DFT results

When HfAl in P4/mmm, No. 123 is calculated with r²SCAN, for the best-conducting or the mean polarisation (remark: above a zero of ε1 at 1.73 eV that is too damped to count), the lowest plasmon resonance energy (max-conductivity or avg. polarization) is 17.01 eV.
We ran G0W0 with spin-orbit coupling on CsSH in I4/m, No. 87 and found that its theoretical energy band gap is 6.03 eV.
When Y3CoO6 in Cmc21, No. 36 is calculated with r²SCAN+U, the mass density is 5.28 g/cm^3 and the energy above the convex hull of competing phases is 28 meV/atom.
When Mg2MnWO6 in R3 is calculated with r²SCAN+U, the K0 is 153 GPa.
We ran DFT (r2SCAN) on Ba2MnZn2As2O2(102) surface in I4/mmm, No. 139 and found that its work function is 2.32 eV.
We ran hybrid DFT (HSE06) on SrPt3O6 in Cmmm and found that its theoretical energy band gap is 0.98 eV.
We ran the RPA on the rivals' mixture (on r²SCAN's orbitals) on ZnPtO3 in R-3 and found that its RPA energy relative to competing phases is 39 meV/atom.
We ran linear response in r²SCAN on YZr3N4 in Cmmm (spin-orbit: if heavy) and found that its λe-ph is 0.66.
We ran DFT (r2SCAN) on Zr3Ni3Sb4 in I-43d and found that its net magnetization is 0.00 Bohr magnetons per atom.
When ScAl3N4(010) surface in Pmn21, No. 31 is calculated with DFT (r2SCAN), the surface energy σ is 1.92 J m⁻².
We ran r²SCAN+rVV10 on Rb4BeP2 in R-3m, No. 166 and found that its formation energy from the elements is -0.48 eV/atom.
We ran DFT (r2SCAN) on chalcopyrite CuAlSe2 and found that its lattice thermal conductivity along the a axis at 300 K from the Boltzmann transport equation with r2SCAN is 5.54 W/(m K), its b-axis lattice thermal conductivity at 300 K from the Boltzmann transport equation with r2SCAN is 5.54 W/(m K), its c-axis phonon thermal conductivity κph at T = 300 K (Boltzmann transport equation, r²SCAN meta-GGA) is 6.12 W/(m K), its thermal-conductivity-weighted median phonon mean free path at 300 K from r2SCAN BTE calculations is 145.0 nm, its Tr(κL)/3 of the isotopically pure material at 300 K (BTE, r2SCAN functional) is 5.78 W/(m K) and its fractional four-phonon contribution to the inverse lifetime of heat-carrying phonons at 300 K from Boltzmann transport theory at the r2SCAN level is 14.4 %.
We ran hybrid DFT (HSE06) on Ga5As3Te3 in Pmm2, No. 25 and found that its theoretical minimum direct band gap is 0.25 eV.
We ran DFT (r2SCAN) on Sr2SiO4 in Imma, No. 74 and found that its mean atomic volume is 14.4 A^3/atom.
When LaY5Cu4(310) surface in P4/m, No. 83 is calculated with DFT (r2SCAN), the surface energy σ is 1.06 J m⁻².
When RbAgO2 in Cmcm, No. 63 is calculated with full matrix elements in PBEsol, on HSE06's bands, the μe from full e–ph matrix elements is 5 cm2/V·s.
When Ca2IrO5(100) surface in Pnma, No. 62 is calculated with DFT (r2SCAN) (remark: perhaps lowered by a distortion), the surface energy σ is 0.85 J m⁻².
We ran Boltzmann equation in r²SCAN, with Sn's mass set to 28.1 on Be2SnSiP4 in I-4, No. 82 (temperature: 300, mass of: Sn, mass: 28.1) and found that its off-diagonal share of the phonon thermal conductivity at 300 K from r2SCAN Boltzmann transport with one atomic species assigned a different mass is 0.17 %, its four-phonon scattering fraction for heat-carrying modes at 300 K from the Boltzmann transport equation with r2SCAN and an altered atomic mass for one element is 5.2 %, its Λ50 at 300 K (phonon BTE, r2SCAN, mass of one element changed) is 349.5 nm, its κph,a (300 K, r2SCAN BTE, modified mass for one atomic species) is 75.73 W/(m K), its b-direction κph at 300 K from the Peierls–Boltzmann equation at the r²SCAN level, with one element assigned a different atomic mass is 75.73 W/(m K) and its κL along c at 300 K (r2SCAN BTE, mass of one atomic species changed) is 66.81 W/(m K).
When Mo5SiB2 T2 phase is calculated with DFT (r2SCAN), the degree of current spin polarization (negative when minority-spin dominated) is 0.00 %, the smallest principal value of the plasma frequency tensor is 4.51 eV, the largest principal value of the plasma frequency tensor is 4.96 eV, the electron mean free path–resistivity product λρ_0 is 10.4 10⁻¹⁶ Ω m², the ρλ along the best axis is 8.9 10⁻¹⁶ Ω m² and the (ρλ)_max (worst axis) is 11.4 10⁻¹⁶ Ω m².
When BaHoAgSe3 in Cmcm, No. 63 is calculated with r²SCAN+rVV10 (remark: 4f moments left out), the net magnetization is 0.00 Bohr magnetons per atom.
We ran r²SCAN+U on BaCo3(P2O7)2 in P21/c, No. 14 (remark: without scattering by spins) and found that its lattice thermal conductivity along the a axis at 300 K from the Boltzmann transport equation with r2SCAN+U is 2.58 W/(m K), its lattice thermal conductivity along the b axis at 300 K (BTE, r2SCAN+U) is 1.95 W/(m K), its c-axis lattice thermal conductivity at 300 K from the Boltzmann transport equation with r2SCAN+U is 2.43 W/(m K), its largest principal value of the r2SCAN+U BTE lattice thermal conductivity tensor at 300 K is 2.62 W/(m K) and its orientation-averaged κph at 300 K with all elements monoisotopic (Boltzmann transport, r2SCAN with a Hubbard U correction) is 2.28 W/(m K).
When AuTl8(100) surface in I4/mmm, No. 139 is calculated with DFT (PBEsol), the surface energy σ is 0.31 J m⁻².
When alpha′-FeCo is calculated with DFT (r2SCAN), the width of the energy window where the principal components of Re ε differ in sign is 0.00 eV, the CIE 1976 a,b chroma is 2, the lightness index L* is 76, the a* (CIE 1976 L*a*b*) is 2, the b* color value (+ yellow, − blue) is 1 and the lowest plasma energy ħω_p over all polarisations is 7.16 eV.
When Mn3Co4Al in I4/mmm, No. 139 is calculated with r²SCAN+DMFT at 600 K with a fixed double counting, paramagnetic, with an assumed rate for phonons, the DMFT resistivity in the paramagnetic state at 600 K is 148 μΩ cm and the Seebeck coefficient S of the paramagnetic phase at T = 600 K from DMFT is 16 μV/K.